DFT results

V_{O}–Ti_{Hf} in monoclinic hafnium oxide (space group P21/c, no. 14) (charge 0, spin 1, on the O site with 3 Hf at a mean 2.08 Å, about C1 symmetry, nucleus: Hf with 6 O at 2.03 to 2.16 Å, 4.08 Å from the atom with the most spin) was studied in DFT-HSE06 (remark: hardly checked against measurements for such a metal; the isotropic part lacks core polarization), where its A_iso(¹⁷⁷Hf) equals 39.8 MHz and its dipolar ¹⁷⁷Hf hyperfine coupling constant T (A∥ = a_iso + 2T) equals 3.51 MHz.